First-principles data

rev-vdW-DF2//r²SCAN+rVV10 predicts that the reaction O-H* + HfCl4 → O-HfCl3* + HCl at a full inhibitor layer of benzotriazole (bound by benzotriazole + OH* → C6H4N3* + H2O; 4.2 per nm²), less one molecule per cell, on OH-terminated amorphous HfO2 (6.7 OH nm⁻²) (1.19 nm² cell) (remark: not checked against measurements; one patch of a glass that a learned potential made) has an E(separated products) − E(separated reactants) of -0.31 eV.
r²SCAN+rVV10 predicts that the reaction Mo(C6H6)2 → Mo(C6H6)* + C6H6 on O-covered TiN(111) (1 ML O in the sites the next N layer would occupy), 1/3 of the O carrying H (0.93 nm² cell) (remark: a structure isn't fully relaxed) has a product-state length of the newly formed Mo–O bond of 2.17 angstrom.
transition-state theory on rev-vdW-DF2//r²SCAN+rVV10 predicts that the reaction N-H* + Ru(tmm)(CO)3 → N-Ru(CO)3(tmm·H)* (Ru(tmm)(CO)3 = tricarbonyl(trimethylenemethane)ruthenium) at a full inhibitor layer of pinacolborane (bound by HBpin + H* → BC6H12O2* + H2; 1.7 per nm²), less one molecule per cell, on amorphous Si3N4 with surface densities of 4.3 NH2 and 4.3 NH per nm² (1.16 nm² cell, gas at 10 Pa) (remark: not checked against measurements; its edge-sharing tetrahedra may be unusually reactive; one patch of a glass that a learned potential made; the slab has a lower form; with estimated vibrations) has an Arrhenius activation energy E_a with the adsorbed state as initial state, T = 250 °C of 1.04 eV, a log10 of the first-order rate constant for reaction of the adsorbed species, in s⁻¹, at 250 °C of 3.1, a base-10 logarithm of the reverse rate coefficient in s⁻¹ at 250 °C of 8.4 and a log10(r_fwd / s⁻¹) per site at 250 °C, reverse reaction neglected of -5.0.
rev-vdW-DF2//r²SCAN+rVV10 gives the reaction butanal → C4H7O* + H* (by C-H scission, on the surface's metal atoms) on bare TaN(100) (cubic, distorted) (1.54 nm² cell) (remark: r2SCAN+rVV10 missed its lab check on barriers; a bond of the adsorbed molecule is much longer than in the gas; a lower path may exist; a structure isn't fully relaxed; its electronic state is in doubt; the ideal slab's distortion is peculiar to this cell) an activation barrier from the adsorbed state of 1.06 eV.
r²SCAN+rVV10 gives HfCl4 adsorbed on a full inhibitor layer of aniline (bound by aniline → C6H6N* + ½ H2; 2.7 per nm²), less one molecule per cell, on clean W(110) (1.48 nm² cell) (remark: not checked against measurements) a molecular ΔE_ads (negative for binding) of -2.68 eV.
ωB97M-V//r²SCAN+rVV10 predicts that the reaction O-[C5H10F3Si]* + Ru(EtCp)2 → O-Ru(EtCp)* + [C5H10F3Si]EtCp (Ru(EtCp)2 = bis(ethylcyclopentadienyl)ruthenium) at a full inhibitor layer of (dimethylamino)dimethyl(3,3,3-trifluoropropyl)silane (bound by SiMe2(C2H4CF3)(NMe2) + H* → SiC5H10F3* + C2H7N; 2.1 per nm²), less one molecule per cell, on amorphous SiO2 with 4.1 OH per nm² (1.45 nm² cell) (remark: not checked against measurements; a higher saddle may lie on the way; an unconfirmed saddle; one patch of a glass that a learned potential made; the slab has a lower form) has an energy of the transition state with respect to the separated reactants of 2.76 eV and an activation barrier from the adsorbed state of 4.05 eV.
r²SCAN+rVV10 predicts that the reaction RuO4 → RuO3* + O* at a full inhibitor layer of (dimethylamino)dimethyl(octyl)silane (bound by SiMe2(nOct)(NMe2) → SiC12H28N* + ½ H2; 1.9 per nm²) on clean Ru(0001) (1.57 nm² cell) (remark: an unconfirmed saddle) has a Bader net atomic charge of the reacting O at the saddle point of -0.98 e.
transition-state theory on r²SCAN+rVV10 gives the reaction [C4H9S]* + SiH2(NEt2)2 → NEt2* + [C4H9S]SiH2(NEt2) (SiH2(NEt2)2 = bis(diethylamino)silane) at a full inhibitor layer of butanethiol (bound by BuSH → C4H9S* + ½ H2; 6.1 per nm²) on clean Cu(111) (1.48 nm² cell, gas at 10 Pa) (remark: not checked against measurements; a surface atom is drawn up, over an unknown barrier; from a constrained structure, not a true saddle; the final products' energy is unknown; with estimated vibrations) a lg(r_net / s⁻¹) per site, competing pathways excluded, T = 150 °C of -43.1, a lg(r_net / s⁻¹) per site, competing pathways excluded, T = 250 °C of -35.4 and a lg(r_net / s⁻¹) per site, competing pathways excluded, T = 350 °C of -30.1.